Calculated properties

reaction Hf(CH3O)(MeCp)* → Hf(CH3O)* + (MeCp)* on Si-terminated HfSi(210) (axes b < c < a)
functional: rev-vdW-DF2
remark: this method puts whole depositions too far uphill
ΔrE for separately adsorbed species: 1.54 eV

Se-substituted 2H-MoS2 (P63/mmc, 1% of S replaced, N_Se = 3.7×10²⁰ cm⁻³), layered bulk crystal, periodic neutral dopants, pristine r2SCAN+rVV10 cell, no SOC
functional: r2SCAN on r2SCAN+rVV10 geometries
remark: not checked against measurements
doped-to-undoped conduction band velocity ratio at the filling level for one electron per dopant, corrected for supercell band folding: 1.01
spectral weight of the unfolded conduction band at the hypothetical EF for n = N_dopant: 100 %
selenium admixture in the conduction band at the level reached if each dopant gave one electron: 0.4 %
projected weight of the undoped conduction band on the atom to be replaced, at the level one electron per dopant would reach: 0.3 %

non-crystalline In–Ga–Zn oxide with [In]:[Ga]:[Zn] = 5:1:3, O atom (bonded to 2 In and 2 Zn; 3.88 Å from the defect) at an O vacancy holding one H (charge -1; as H on metal; the missing O was bonded to 2 In and 2 Zn; nearest metals In at 1.6 Å, In at 2.0 Å, Zn at 2.1 Å, Zn at 3.2 Å and Zn at 3.5 Å)
functional: r2SCAN
remark: not checked against measurements; a learned potential made the glass; metals trap two of the electrons, and in HSE06 such forms are almost never as stable as charge +1; without the cell's charged background, about 0.2 eV higher per unit of positive charge; with the core hole its sign may differ
O 1s BE shift (initial state only) vs. mean O BE of the defect-free film: -0.22 eV
initial-state O 1s core-level binding energy shift relative to the same atom in the defect-free structure: 0.06 eV

H-covered 4H-SiC(000-1) face (H:C = 1:1 in the top layer) after 3.1 H per nm² are replaced by I, reaction H(surface) + 1/2 I2(g) → I(surface) + 1/2 H2(g), 0.98 nm² supercell
functional: RPBE//r2SCAN+rVV10
remark: r2SCAN+rVV10 missed its lab check on metals; on the hexagonally stacked one of this polytype's two terraces
mean reaction energy between zero coverage and this coverage: 0.69 eV

bimolecular gas-phase exchange RuCl4 + Al(C2H5)3 → Ru(C2H5)Cl3 + Al(C2H5)2Cl
functional: transition-state theory with Eckart tunneling on PBE0-D3(BJ)//ωB97X-D3(BJ) (ωB97X-V for some structures)
remark: not checked against measurements; a ground state's spin is unsure; part of the path wasn't followed, so the barrier may be higher; overstated, as the saddle lies below the reactants
log10 of the bimolecular rate constant in cm³/(molecule·s) at 100 °C (high-pressure limit): -10.6
log10 of the bimolecular rate constant in cm³/(molecule·s) at 200 °C (high-pressure limit): -11.5
log10 of the bimolecular rate constant in cm³/(molecule·s) at 300 °C (high-pressure limit): -12.1
log10 of the bimolecular rate constant in cm³/(molecule·s) at 400 °C (high-pressure limit): -12.5

initially adsorbate-free Mo(110) slab with H added at an areal density of 21.5 nm⁻², recoil ejection of Mo from the surface, Mo kicked along the outward surface normal with 10.13 eV, bonded by 10 Mo-Mo and 4 Mo-H bonds, 1.17 Å beneath the topmost atom, 0.84 nm² supercell, T = 0 K, single trajectory
functional: r2SCAN molecular dynamics
outward z-displacement of Mo at time 112.48 fs: 3.51 angstrom
outward z-displacement of Mo at time 149.63 fs: 4.01 angstrom
outward z-displacement of Mo at time 202.14 fs: 4.51 angstrom

tetragonal Ta4N5 [I4/m, no. 87], Cr hopping between interstitial positions
functional: RPBE on r2SCAN geometries
remark: not checked against measurements; a lower path may be missing
migration energy along [001]: 4.43 eV
Em (3D), upper bound: 4.91 eV
formation energy of the highest transition state for Cr migration, referenced to bulk Cr: 6.15 eV

amorphous Ga-Zn oxide (Ga:Zn = 2:1), Zn atom (bonded to 4 O; 3.91 Å from the defect) at interstitial H (charge -1; as H on metal; nearest metals Ga at 1.6 Å, Ga at 2.0 Å, Ga at 2.5 Å, Ga at 3.1 Å and Zn at 3.4 Å)
functional: LAK on r2SCAN geometries
remark: such values missed their lab check; a learned potential made the glass; usually not the lowest form at this charge
nuclear quadrupole coupling constant C_Q of ⁶⁷Zn: 18.6 MHz

zircon-type HfSiO4, complex formed by N incorporated on the O sublattice and Si on the Hf site, charge -2, spin 1/2, about C1 symmetry, nucleus: N with 2 Si at 1.65 to 1.68 Å and 1 Hf at 2.15 Å, part of the defect, 1.68 Å from the atom with the most spin
functional: r2SCAN on HSE06 geometries
integrated spin magnetization in the atom's Voronoi volume: 0.062 electrons

added nitrogen atom in amorphous W36Si14N50, mean across simulation cells, at the energetically most favorable site
functional: r2SCAN
remark: a learned potential made the glass
N–host nearest-neighbor distance: 1.72 angstrom
number of nearest neighbors of N: 3.7

hydroxylated w-ZnO(0001) with a bridging OH coverage of 5.6 nm⁻², surface Zn atom (bonded to 4 O, and to F of the adsorbate; 1.0 Å below the adsorbate-free surface's top heavy atom) beside reacted NF3 (split into NO (with O from the slab, on O) and 3 × F (on Zn)), surface coverage 0.92 nm⁻²
functional: PBEsol ΔSCF on r2SCAN+rVV10 geometries
remark: its lab check passed, but had no case like this; the slab has an unscreened polarization field; the slab's own field lowers the top's lines by roughly 0.2 eV against the substrate's; its calibration, in a metal, may not carry over; other products may be lower
BE(Zn 2p3/2) relative to E_vac of the surface prior to adsorption (single-line experimental calibration): 1024.02 eV

wurtzite AlN [P63mc, no. 186], complex formed by C incorporated on the N sublattice and Mg incorporated on the Al sublattice, lowest-energy configuration for each charge state
functional: DD-r2SCAN
remark: the pair may not be bound; not checked against measurements
relaxation volume (charge state -2, electron reservoir at the VBM): 9.6 Å³
charge-state -2 relaxation volume, Fermi level pinned to the conduction band edge: -4.4 Å³
∂E^f/∂ε_biax, (001) plane, tensile ε > 0, q = -2, EF = VBM: -494 meV/%
linear coefficient of E_f(ε) for uniaxial stress in the [100] direction, ε > 0 in tension, charge state -2, εF at the VBM: -176 meV/%

non-crystalline In–Ga–Zn oxide with [In]:[Ga]:[Zn] = 1:3:2, O atom (bonded to 1 In, 1 Ga and 2 Zn at 1.83 to 2.22 Å), defect-free quenched configuration #6
functional: LAK on r2SCAN geometries
remark: such values missed their lab check; a learned potential made the glass
¹⁷O quadrupolar coupling constant C_Q: -3.98 MHz

rutile TiO2, Fe incorporated on the Ti sublattice, net magnetization 4 μB (q = +2), 3 μB (q = +1)
functional: HISS
remark: one charge is never the lowest (negative U); the spin is unsure; a lower electronic state was found; depends on the cell's size; such values missed their lab check
E_rel (q = +2, from the q = +1 geometry): 1.13 eV
S (q = +2, from the q = +1 geometry): 27
effective phonon energy ħΩ in charge state +2, along the +2/+1 configuration coordinate: 36 meV
E_rel (q = +1, from the q = +2 geometry): 1.18 eV
S (q = +1, from the q = +2 geometry): 29
effective phonon energy ħΩ in charge state +1, along the +2/+1 configuration coordinate: 36 meV

uncovered Al(111) surface, reaction H2O → OH* + H* (dissociative adsorption), 1.10 nm² supercell
functional: rev-vdW-DF2//r2SCAN+rVV10
remark: r2SCAN+rVV10 missed its lab check on barriers
Ea (relative to the adsorbed state): 0.63 eV
transition-state energy relative to the separated reactants: 0.26 eV
activation energy of the reverse reaction: 0.86 eV

α-cristobalite SiO2(101) with 4.9 single silanols per nm², Sb atom (in C4H11N2Sb; bonded to 2 N, and to O of the surface) of the adsorbed product of the step O-Sb(NMe2)2* + H → O-Sb(NMe2)(NMeCH2)* + H2 (earlier: Sb(NMe2)3 binds at O-H and loses NMe2 as HNMe2), coverage 0.61 per nm²
functional: r2SCAN+rVV10
remark: the product may have lower forms
shortest Sb–N bond: 2.03 angstrom
maximum Sb–N bond length: 2.11 angstrom
bond length between adsorbate Sb and surface O: 1.97 angstrom
z coordinate relative to the highest non-hydrogen atom of the slab without adsorbate: 1.4 angstrom

cubic TiRu [Pm-3m, no. 221], F hopping between interstitial positions, rate-limiting transition state for 3D diffusion, F with 2 Ti and 3 Ru neighbors
functional: r2SCAN
Bader charge on F: -0.82 e
F Bader volume: 7.6 Å³

B substituting for Si at the Σ9 (221)[1-10] symmetric tilt grain boundary in diamond-cubic Si, substituting on the most open Si site, charge 0, one solute atom per 1.33 nm²
functional: r2SCAN
remark: not checked against measurements; its zero is rough, as the thin grains aren't like the bulk; a carrier is delocalized, so it depends on the cell's size
E_seg relative to a substitutional site in bulk Si (negative if bound): 0.06 eV

Zr–N bond-breaking step in wet etching of surface-oxidized zirconium nitride by aqueous H2O2 (ZrF3-NH2 cluster, no O–O scission), plus 3 explicit H2O, etchant conc. 1 M, route beginning with attachment of the incoming group to the metal
functional: ωB97M-V/C-PCM//B3LYP-D4
remark: this method missed its lab check; the change with temperature is unreliable; the metal has fewer neighbors than in many solids, so may react far more easily than its film; the metal may hold too few waters; ωB97M-V's barriers on metals are below measured ones
per-bond log10 TST rate (rate in s⁻¹) for 1 M etchant at T = 80 °C: 5.9

Br loss from MoBr4* to give MoBr3* and Br* on the Si-terminated (110) facet of Mo3Si already carrying 5.9 I adatoms per nm², supercell area of 1.35 nm²
functional: harmonic transition-state theory on RPBE//rev-vdW-DF2
remark: any barrier to entering the layer is left out; may be too fast, as any rise to the separated fragments isn't counted
log10 of the unblocked reaction probability per gas-surface encounter at 300 °C (no blocking by the layer): -20.1

N_O defect near the interface between amorphous SiO2 and the amorphous InGaZnO4 beneath it, a-InGaZnO4 side, 6.5 Å from interface 1, local coordination 1 Ga + 1 In + 1 Zn
functional: r2SCAN
remark: one site in one model; includes a wider rearrangement of the stack; a lower state of another sort isn't counted; not converged with the cell's size; an unsure charge correction; the same calculation in HSE06 missed its lab check
effective correlation energy U for defect charge q = +4: 0.63 eV

W(110) (clean surface), W atom (bonded to 6 C, and to W of the surface) of intact adsorbed W(CO)6, surface coverage 0.88 nm⁻²
functional: RPBE ΔSCF on r2SCAN+rVV10 geometries
remark: its lab check passed, but had no case like this; partly dissociated, with a bond stretched by over 18%; at best metastable, as a reacted form is lower; less sure for a transition metal in a compound
EB(W 4f7/2) (EF = 0, calibrated to one experimental line): 31.47 eV
W 4f7/2 binding energy shift relative to the substrate peak: 0.08 eV

amorphous form of In2O3, O atom (bonded to 4 In; 2.60 Å from the defect) at an O vacancy holding two H (charge +2; as one H on metal and a hydroxyl; the missing O was bonded to 4 In; nearest metals In at 2.1 Å, In at 2.1 Å, In at 2.4 Å, In at 2.6 Å and In at 3.5 Å)
functional: r2SCAN
remark: not checked against measurements; a learned potential made the glass; without the cell's charged background, about 0.2 eV higher per unit of positive charge; with the core hole its sign may differ
O 1s BE shift (initial state only) vs. mean O BE of the defect-free film: 0.82 eV
initial-state O 1s core-level binding energy shift relative to the same atom in the defect-free structure: 0.24 eV

non-crystalline In-Ga oxide of metal composition In:Ga = 1:5, O atom (neighbours Ga at 1.88 Å (which has 5 O), In at 2.01 Å (4 O), In at 2.09 Å (6 O)), defect-free quenched configuration #7
functional: LAK ΔSCF on r2SCAN geometries
remark: not checked against measurements; a learned potential made the glass
O 1s core-level binding energy shift relative to the O average in the defect-free film: 0.00 eV